First-principles data

Within r²SCAN ΔSCF on HSE06 geometries, an O atom (bonded to 2 Al at 1.76 to 1.84 Å and 1 Zn at 2.03 Å; 0.3 Å into the amorphous Al2O3 from the interface) in a stack of amorphous Al2O3 on an amorphous InGaZnO4 substrate (remark: atoms' shifts narrowly missed their lab check; one small model of the interface) is found to have an EB − ⟨EB⟩ for O 1s (average taken inside the amorphous Al2O3) of -0.32 eV. An O atom (neighbours Ga at 1.85 Å (which has 4 O), Zn at 1.95 Å (4 O), In at 2.23 Å (5 O); 2.53 Å from the defect) at interstitial H (charge -1; as H on metal; nearest metals In at 1.8 Å, Zn at 2.1 Å, Ga at 2.7 Å, Zn at 3.1 Å and Ga at 3.5 Å) in amorphous mixed oxide of indium, gallium and zinc in the atomic proportions 3:2:1 was studied in r²SCAN ΔSCF (remark: not checked against measurements; a learned potential made the glass; usually not the lowest form at this charge; without the cell's charged background, about 0.2 eV higher per unit of positive charge), where its O 1s binding energy relative to the average for oxygen in the defect-free film equals -0.38 eV. An O atom (in CO; bonded to C) of reacted Co(CO)3(NO) (split into C2CoNO3 (on Ir) and CO (on Ir)) on bare Ir(111) slab (θ = 0.98 nm⁻²) was studied in r²SCAN ΔSCF on r²SCAN+rVV10 geometries (remark: not checked against measurements; other products may be lower), where its BE(O 1s) + Φ(adsorbate-free surface) − BE(O 1s, O bonded to C in Co(CO)3(NO) gas) equals -2.43 eV, its O 1s BE shift, initial-state part (adsorbate-free surface WF added, reference: O bonded to C in gas-phase Co(CO)3(NO)) equals 0.05 eV and its O 1s BE shift due to final-state effects, referenced to O bound to C in Co(CO)3(NO) vapor (WF of the adsorbate-free surface added to the BE) equals -2.48 eV. Within LAK ΔSCF on r²SCAN geometries, an O atom (neighbours Ga at 1.84 Å (which has 4 O), Ga at 1.84 Å (4 O), Ga at 1.87 Å (4 O); 3.92 Å from the defect) at an O vacancy holding one H (charge +1; as H on metal; the missing O was bonded to 2 Ga and 1 Zn; nearest metals Ga at 1.8 Å, Zn at 2.1 Å, Ga at 2.7 Å, Ga at 3.6 Å and Ga at 3.6 Å) in amorphous Ga-Zn oxide (Ga:Zn = 2:1) (remark: not checked against measurements; a learned potential made the glass; without the cell's charged background, about 0.2 eV higher per unit of positive charge) is found to have an O 1s binding energy relative to the average for oxygen in the defect-free film of 0.82 eV.